SrMgSe2 [No. 166] by HSE06 -> calculated band-gap energy 3.2 eV
KNa3Ag2SbBi [No. 6] by HSE06 -> calculated band-gap energy 1.0 eV
Ti3TaNb [No. 12] by r2SCAN -> calculated band-gap energy 0.0 eV
Ba2SrTaO6 [C2/m] by LDA -> calculated band-gap energy 0.0 eV
Nb4W2Mo3 [P-3m1], (11-20) surface, 9.0 Å film by HISS -> calculated band-gap energy 0.0 eV
Ni8Zn3Hg3Ge2 [No. 38] by PBEsol -> calculated band-gap energy 0.0 eV
SrPdPb3 [No. 42] by r2SCAN -> calculated band-gap energy 0.0 eV
W2Mo3S6Se4 [No. 8] by HSE06+D3(BJ) -> calculated band-gap energy 1.5 eV